First-principles data

crystal	space group	case	functional	remark	result
CrB-type HfAl	-	-	HSE06	not checked against measurements	ballistic conductance per area (across the (111) plane) 0.722 ×10¹⁵ S/m²; ballistic conductance per area (mean over all planes) 0.586 ×10¹⁵ S/m²
YNi12B6	No. 166	r2SCAN structure	r2SCAN + SOC	-	ballistic conductance per area (across the (0001) plane) 0.573 ×10¹⁵ S/m²; ballistic conductance per area (across the (10-10) plane) 0.519 ×10¹⁵ S/m²; ballistic conductance per area (across the (11-20) plane) 0.510 ×10¹⁵ S/m²; ballistic conductance per area (across the (10-11) plane) 0.540 ×10¹⁵ S/m²
Rh2P	Fm-3m	-	r2SCAN	not checked against measurements	ballistic conductance per area (across the (001) plane) 0.800 ×10¹⁵ S/m²; ballistic conductance per area (across the (110) plane) 0.771 ×10¹⁵ S/m²; ballistic conductance per area (across the (111) plane) 0.782 ×10¹⁵ S/m²; ballistic conductance per area (mean over all planes) 0.782 ×10¹⁵ S/m²
Y4C5	No. 55	r2SCAN structure, axes c < a < b	r2SCAN	-	ballistic conductance per area (across the (111) plane) 0.392 ×10¹⁵ S/m²
Heusler LuCu2In	-	-	PBEsol	not checked against measurements	ballistic conductance per area (across the (001) plane) 0.549 ×10¹⁵ S/m²; ballistic conductance per area (across the (110) plane) 0.557 ×10¹⁵ S/m²; ballistic conductance per area (across the (111) plane) 0.594 ×10¹⁵ S/m²; ballistic conductance per area (mean over all planes) 0.567 ×10¹⁵ S/m²
L12 Pd3Sn	Pm-3m	r2SCAN structure	LAK	-	ballistic conductance per area (across the (001) plane) 0.209 ×10¹⁵ S/m²; ballistic conductance per area (across the (110) plane) 0.208 ×10¹⁵ S/m²; ballistic conductance per area (across the (111) plane) 0.199 ×10¹⁵ S/m²
Ni2Ge (dinickel germanide)	No. 194	r2SCAN structure	PBEsol	the lattice has imaginary phonons at 295 K in one or more functionals	ballistic conductance per area (across the (0001) plane) 0.765 ×10¹⁵ S/m²; ballistic conductance per area (across the (10-10) plane) 0.978 ×10¹⁵ S/m²; ballistic conductance per area (across the (11-20) plane) 0.962 ×10¹⁵ S/m²; ballistic conductance per area (across the (10-11) plane) 0.907 ×10¹⁵ S/m²
LuPtSn	P-62m	r2SCAN structure	PBEsol	-	ballistic conductance per area (across the (0001) plane) 0.408 ×10¹⁵ S/m²; ballistic conductance per area (across the (10-10) plane) 0.205 ×10¹⁵ S/m²; ballistic conductance per area (across the (11-20) plane) 0.199 ×10¹⁵ S/m²; ballistic conductance per area (across the (10-11) plane) 0.381 ×10¹⁵ S/m²
LaCuAl3	No. 107	r2SCAN structure	LAK	-	ballistic conductance per area (across the (001) plane) 0.325 ×10¹⁵ S/m²; ballistic conductance per area (across the (100) plane) 0.396 ×10¹⁵ S/m²; ballistic conductance per area (across the (110) plane) 0.367 ×10¹⁵ S/m²; ballistic conductance per area (across the (101) plane) 0.396 ×10¹⁵ S/m²; ballistic conductance per area (across the (111) plane) 0.370 ×10¹⁵ S/m²
Hf3Cu4Ge2	P-62m	r2SCAN structure	r2SCAN	-	ballistic conductance per area (across the (0001) plane) 0.231 ×10¹⁵ S/m²; ballistic conductance per area (across the (10-10) plane) 0.256 ×10¹⁵ S/m²; ballistic conductance per area (across the (11-20) plane) 0.251 ×10¹⁵ S/m²; ballistic conductance per area (across the (10-11) plane) 0.262 ×10¹⁵ S/m²
PtHg4	No. 229	r2SCAN structure	HSE06	-	ballistic conductance per area (across the (001) plane) 0.200 ×10¹⁵ S/m²; ballistic conductance per area (across the (110) plane) 0.202 ×10¹⁵ S/m²; ballistic conductance per area (across the (111) plane) 0.211 ×10¹⁵ S/m²
SrIrIn2	No. 63	r2SCAN structure, axes a < c < b	LAK	-	ballistic conductance per area (across the (111) plane) 0.483 ×10¹⁵ S/m²
YRu2Si2	No. 139	r2SCAN structure	HSE06	-	ballistic conductance per area (across the (001) plane) 0.648 ×10¹⁵ S/m²; ballistic conductance per area (across the (100) plane) 0.484 ×10¹⁵ S/m²; ballistic conductance per area (across the (110) plane) 0.461 ×10¹⁵ S/m²; ballistic conductance per area (across the (101) plane) 0.518 ×10¹⁵ S/m²; ballistic conductance per area (across the (111) plane) 0.468 ×10¹⁵ S/m²
B1 lutetium monotelluride	-	r2SCAN structure	r2SCAN	without dispersion, so weakly bound layers or chains may lie too far apart; the lattice has imaginary phonons at 295 K in one or more functionals	ballistic conductance per area (across the (001) plane) 0.593 ×10¹⁵ S/m²; ballistic conductance per area (across the (110) plane) 0.663 ×10¹⁵ S/m²; ballistic conductance per area (across the (111) plane) 0.696 ×10¹⁵ S/m²
HgTaS2	R-3m	r2SCAN structure	LAK	without dispersion, so weakly bound layers or chains may lie too far apart; the lattice has imaginary phonons at 295 K in one or more functionals	ballistic conductance per area (across the (0001) plane) 0.132 ×10¹⁵ S/m²; ballistic conductance per area (across the (10-10) plane) 0.460 ×10¹⁵ S/m²; ballistic conductance per area (across the (11-20) plane) 0.454 ×10¹⁵ S/m²; ballistic conductance per area (across the (10-11) plane) 0.456 ×10¹⁵ S/m²
Pt2CuAl	P4/mmm	r2SCAN structure	r2SCAN + SOC	-	ballistic conductance per area (across the (001) plane) 0.413 ×10¹⁵ S/m²; ballistic conductance per area (across the (100) plane) 0.328 ×10¹⁵ S/m²; ballistic conductance per area (across the (110) plane) 0.315 ×10¹⁵ S/m²; ballistic conductance per area (across the (101) plane) 0.394 ×10¹⁵ S/m²; ballistic conductance per area (across the (111) plane) 0.366 ×10¹⁵ S/m²
Zr5AlPb3	No. 193	r2SCAN structure	PBEsol	-	ballistic conductance per area (across the (0001) plane) 0.487 ×10¹⁵ S/m²; ballistic conductance per area (across the (10-10) plane) 0.216 ×10¹⁵ S/m²; ballistic conductance per area (across the (11-20) plane) 0.217 ×10¹⁵ S/m²; ballistic conductance per area (across the (10-11) plane) 0.417 ×10¹⁵ S/m²
Pd8In2Se	No. 123	r2SCAN structure	PBEsol	-	ballistic conductance per area (across the (001) plane) 0.178 ×10¹⁵ S/m²; ballistic conductance per area (across the (100) plane) 0.258 ×10¹⁵ S/m²; ballistic conductance per area (across the (110) plane) 0.249 ×10¹⁵ S/m²; ballistic conductance per area (across the (101) plane) 0.254 ×10¹⁵ S/m²; ballistic conductance per area (across the (111) plane) 0.250 ×10¹⁵ S/m²
gamma-TiAl	P4/mmm	-	r2SCAN (VASP)	not checked against measurements	ballistic conductance per area (across the (001) plane) 0.707 ×10¹⁵ S/m²; ballistic conductance per area (across the (100) plane) 0.831 ×10¹⁵ S/m²; ballistic conductance per area (across the (110) plane) 0.835 ×10¹⁵ S/m²; ballistic conductance per area (across the (101) plane) 0.826 ×10¹⁵ S/m²; ballistic conductance per area (across the (111) plane) 0.835 ×10¹⁵ S/m²; ballistic conductance per area (mean over all planes) 0.819 ×10¹⁵ S/m²
C14 HfAl2	No. 194	r2SCAN structure	PBEsol	-	ballistic conductance per area (across the (0001) plane) 0.190 ×10¹⁵ S/m²; ballistic conductance per area (across the (10-10) plane) 0.201 ×10¹⁵ S/m²; ballistic conductance per area (across the (11-20) plane) 0.205 ×10¹⁵ S/m²; ballistic conductance per area (across the (10-11) plane) 0.204 ×10¹⁵ S/m²
AlB2-type vanadium diboride	-	-	r2SCAN	not checked against measurements	ballistic conductance per area (across the (0001) plane) 1.17 ×10¹⁵ S/m²; ballistic conductance per area (across the (10-10) plane) 0.979 ×10¹⁵ S/m²; ballistic conductance per area (across the (11-20) plane) 0.983 ×10¹⁵ S/m²; ballistic conductance per area (across the (10-11) plane) 1.04 ×10¹⁵ S/m²; ballistic conductance per area (mean over all planes) 1.03 ×10¹⁵ S/m²
Zr2Ni3Si4	No. 64	r2SCAN structure, axes a < c < b	r2SCAN	-	ballistic conductance per area (across the (111) plane) 0.409 ×10¹⁵ S/m²
NaBa2O	Cmme	r2SCAN structure, axes a < c < b	r2SCAN + SOC	without dispersion, so weakly bound layers or chains may lie too far apart	ballistic conductance per area (across the (111) plane) 0.188 ×10¹⁵ S/m²
Lu3Ir3Ga8	No. 71	r2SCAN structure, axes a < b < c	LAK	-	ballistic conductance per area (across the (001) plane) 0.253 ×10¹⁵ S/m²; ballistic conductance per area (across the (100) plane) 0.416 ×10¹⁵ S/m²; ballistic conductance per area (across the (010) plane) 0.355 ×10¹⁵ S/m²; ballistic conductance per area (across the (110) plane) 0.410 ×10¹⁵ S/m²; ballistic conductance per area (across the (101) plane) 0.404 ×10¹⁵ S/m²; ballistic conductance per area (across the (011) plane) 0.341 ×10¹⁵ S/m²
alpha-molybdenum digermanide	-	r2SCAN structure, axes b < a < c	LAK	-	ballistic conductance per area (across the (111) plane) 0.0603 ×10¹⁵ S/m²
KCu4Se3	No. 123	r2SCAN structure	PBEsol	-	ballistic conductance per area (across the (001) plane) 0.101 ×10¹⁵ S/m²; ballistic conductance per area (across the (100) plane) 0.287 ×10¹⁵ S/m²; ballistic conductance per area (across the (110) plane) 0.272 ×10¹⁵ S/m²; ballistic conductance per area (across the (101) plane) 0.271 ×10¹⁵ S/m²; ballistic conductance per area (across the (111) plane) 0.264 ×10¹⁵ S/m²
MoPt2	Immm	r2SCAN structure, axes a < b < c	LAK	the lattice has imaginary phonons at 295 K in one or more functionals	ballistic conductance per area (across the (001) plane) 0.603 ×10¹⁵ S/m²; ballistic conductance per area (across the (100) plane) 1.22 ×10¹⁵ S/m²; ballistic conductance per area (across the (010) plane) 0.751 ×10¹⁵ S/m²; ballistic conductance per area (across the (110) plane) 1.08 ×10¹⁵ S/m²; ballistic conductance per area (across the (101) plane) 1.18 ×10¹⁵ S/m²; ballistic conductance per area (across the (011) plane) 0.721 ×10¹⁵ S/m²
LaNiSb	No. 194	r2SCAN structure	LAK	-	ballistic conductance per area (across the (0001) plane) 0.109 ×10¹⁵ S/m²; ballistic conductance per area (across the (10-10) plane) 0.215 ×10¹⁵ S/m²; ballistic conductance per area (across the (11-20) plane) 0.212 ×10¹⁵ S/m²; ballistic conductance per area (across the (10-11) plane) 0.206 ×10¹⁵ S/m²
AlB2-type niobium diboride	No. 191	r2SCAN structure	LAK	-	ballistic conductance per area (across the (0001) plane) 1.27 ×10¹⁵ S/m²; ballistic conductance per area (across the (10-10) plane) 1.25 ×10¹⁵ S/m²; ballistic conductance per area (across the (11-20) plane) 1.26 ×10¹⁵ S/m²; ballistic conductance per area (across the (10-11) plane) 1.25 ×10¹⁵ S/m²
Y2B3C2	No. 65	r2SCAN structure, axes a < c < b	LAK	-	ballistic conductance per area (across the (001) plane) 0.458 ×10¹⁵ S/m²; ballistic conductance per area (across the (100) plane) 0.488 ×10¹⁵ S/m²; ballistic conductance per area (across the (010) plane) 0.631 ×10¹⁵ S/m²; ballistic conductance per area (across the (110) plane) 0.500 ×10¹⁵ S/m²; ballistic conductance per area (across the (101) plane) 0.479 ×10¹⁵ S/m²; ballistic conductance per area (across the (011) plane) 0.472 ×10¹⁵ S/m²
Mo5Ge3C	No. 193	r2SCAN structure	PBEsol	-	ballistic conductance per area (across the (0001) plane) 0.671 ×10¹⁵ S/m²; ballistic conductance per area (across the (10-10) plane) 0.392 ×10¹⁵ S/m²; ballistic conductance per area (across the (11-20) plane) 0.395 ×10¹⁵ S/m²; ballistic conductance per area (across the (10-11) plane) 0.577 ×10¹⁵ S/m²
HfRuSi	No. 46	r2SCAN structure, axes c < a < b	PBEsol	-	ballistic conductance per area (across the (111) plane) 0.294 ×10¹⁵ S/m²